DFT results

At the r²SCAN level, the (100) facet of Zr2Co2Al intermetallic (No. 71) (film thickness 8.0 Å) shows a vacuum work function of 4.30 eV.
According to r²SCAN, the lead titanium oxide PbTi2O5 (No. 59) (remark: doubtful) has an effective mass of electrons of 1.48 m₀.